Simulation summary

Cd2SeTe (P4/nmm, No. 129), (100) face, slab thickness = 4.2 Å / LDA / ionization potential: 5.0 eV
Cs2PoAt6 (Fm-3m), (111) surface, 20.7 Å film / r2SCAN / ionization potential: 5.6 eV
ZnPSeS2, sheet / SCAN / ionization potential: 6.1 eV
BiCdBaF (P4/nmm, No. 129), (100) face, slab thickness = 9.3 Å / GAM / ionization potential: 2.8 eV
Mo2SSe3 (Pmc21, No. 26), sheet, 2L / r2SCAN (remark: doubtful) / ionization potential: 5.7 eV
Tl2SrO2 (R-3m, No. 166), sheet, layer number N = 1 / vdW-DF3-opt2 / ionization potential: 5.3 eV
CdCa2O3 (P-3m1, No. 164), (10-10) face, slab thickness = 8.8 Å / HSEsol / ionization potential: 4.1 eV
Al2Cs2P2S (C2/m, No. 12), (010) face, slab thickness = 7.9 Å / HSE06 / ionization potential: 4.3 eV
barium cobaltite (Cmcm, No. 63), (100) face, slab thickness = 8.5 Å / HSE06 / ionization potential: 6.2 eV
Mo2Se3Te (Pm, No. 6), sheet, layer number N = 1 / r²SCAN+rVV10 (remark: doubtful) / ionization potential: 5.4 eV
calcium peroxide, (001) film, ~14 Å thick, outermost Ca replaced by Ba / LDA / ionization potential: 1.5 eV
BeHgS2 (R3m), (11-20) surface, 9.3 Å film / PBEsol / ionization potential: 5.7 eV
Cu2GeSe3 (Cmc21), (100) surface, 11.7 Å film / HSE06 / ionization potential: 5.4 eV
WSSe, sheet / TASK / ionization potential: 5.5 eV
Pb2KC2O6F (P63/mmc, No. 194), sheet, layer number N = 1 / TASK / ionization potential: 5.2 eV
ZrHf4Se10 (C2/m, No. 12), sheet, layer number N = 1 / r²SCAN+D3(BJ) / ionization potential: 5.9 eV
MoWSSe3 (P2/m, No. 10), sheet, 2L / optB88-vdW / ionization potential: 5.4 eV
potassium hydrogen sulfide (Cmcm, No. 63), (100) face, slab thickness = 9.3 Å / SCAN / ionization potential: 4.8 eV
Sc2Sb2Se3Te3, sheet / HSE06 (remark: doubtful) / ionization potential: 5.3 eV
Zr2Ni2GaSb (I-42d), (110) surface, 4.2 Å film / LDA / ionization potential: 4.0 eV
LiCaGaF6 (P312), (11-20) surface, 7.6 Å film / HSE06 / ionization potential: 10.0 eV
Ag5F4Br (I4/m, No. 87), (100) face, slab thickness = 11.7 Å / HSE06 / ionization potential: 6.2 eV
SnSr2S3 (C2/c, No. 15), (001) face, slab thickness = 11.9 Å / HSEsol / ionization potential: 4.0 eV
Cd3MgSTe3 (P3m1, No. 156), (11-20) face, slab thickness = 8.9 Å / N12-SX / ionization potential: 5.7 eV